DFT results

At the DFT-r2SCAN level, interstitial H in amorphous In-Mg oxide (In:Mg = 5:1) (charge +1, as a hydroxyl whose O is bonded to Mg at 2.06 Å, In at 2.26 Å, In at 2.34 Å, with the next O 1.87 Å from H) (remark: a learned potential made the glass; this method's wavenumbers just missed their lab check) shows a harmonic vibrational frequency of the O-H stretch of 3548 cm-1, an oxygen–hydrogen bond length of 0.975 Å and a H Bader charge of 0.58 e.

According to DFT-r2SCAN, H interstitial in an amorphous In-Sc mixed oxide (In:Sc = 5:1 by moles of metal) (q = +1, hydroxyl site: O coordinated by In (2.17 Å), In (2.25 Å), Sc (2.39 Å), next O 2.14 Å away from H) (remark: a learned potential made the glass; this method's wavenumbers just missed their lab check) has a harmonic vibrational frequency of the O-H stretch of 3540 cm-1, an oxygen–hydrogen bond length of 0.977 Å and a H Bader charge of 0.60 e.

At the DFT-r2SCAN level, H interstitial in an amorphous Sn-Zn mixed oxide (Sn:Zn = 1:2 by moles of metal) (in charge state -1, bonded as H–O(Zn)3 with O–Zn distances 1.96, 2.01, 2.23 Å, next O 1.73 Å from H) (remark: a learned potential made the glass; this method's wavenumbers just missed their lab check) shows a harmonic vibrational frequency of the O-H stretch of 3384 cm-1, an oxygen–hydrogen bond length of 0.982 Å and a H Bader charge of 0.62 e.

At the DFT-r2SCAN level, H interstitial in an amorphous In-Hf mixed oxide (In:Hf = 5:1 by moles of metal) (in charge state -1, bonded as H–O(In)3 with O–In distances 2.15, 2.20, 2.64 Å, next O 1.72 Å from H) (remark: a learned potential made the glass; this method's wavenumbers just missed their lab check) shows a harmonic vibrational frequency of the O-H stretch of 3197 cm-1, an oxygen–hydrogen bond length of 0.989 Å and a H Bader charge of 0.61 e.

According to DFT-r2SCAN, interstitial H in amorphous In-Sn oxide (In:Sn = 5:1) (charge -1, as a hydroxyl whose O is bonded to In at 2.13 Å, In at 2.30 Å, Sn at 2.42 Å, with the next O 2.35 Å from H) (remark: a learned potential made the glass; this method's wavenumbers just missed their lab check) has a harmonic vibrational frequency of the O-H stretch of 3657 cm-1, an oxygen–hydrogen bond length of 0.970 Å and a H Bader charge of 0.57 e.

According to DFT-r2SCAN, interstitial H in amorphous In-Ti oxide (In:Ti = 5:1) (charge +1, as a hydroxyl whose O is bonded to In at 2.23 Å, In at 2.29 Å, In at 2.39 Å, with the next O 1.97 Å from H) (remark: a learned potential made the glass; this method's wavenumbers just missed their lab check) has a harmonic vibrational frequency of the O-H stretch of 3618 cm-1, an oxygen–hydrogen bond length of 0.972 Å and a H Bader charge of 0.59 e.

At the DFT-r2SCAN level, interstitial H in amorphous In-Ga-Sn-Zn oxide (In:Ga:Sn:Zn = 2:1:1:2) (charge state q = +1, hydroxyl with r(O–Sn) = 2.12 Å, r(O–In) = 2.28, 2.37 Å and r(H···O) = 1.45 Å to the next O) (remark: a learned potential made the glass; this method's wavenumbers just missed their lab check) shows a harmonic vibrational frequency of the O-H stretch of 2433 cm-1, an oxygen–hydrogen bond length of 1.031 Å and a H Bader charge of 0.63 e.

At the DFT-r2SCAN level, H at an interstitial site in amorphous Al-Sn-Zn oxide (Al:Sn:Zn = 1:2:4 at. ratio) (q = -1, hydroxyl, r(O–Zn) = 1.97 Å, r(O–Sn) = 2.10 Å, r(H···O) = 1.81 Å for the next-nearest O) (remark: a learned potential made the glass; this method's wavenumbers just missed their lab check) shows a harmonic vibrational frequency of the O-H stretch of 3368 cm-1, an oxygen–hydrogen bond length of 0.981 Å and a H Bader charge of 0.60 e.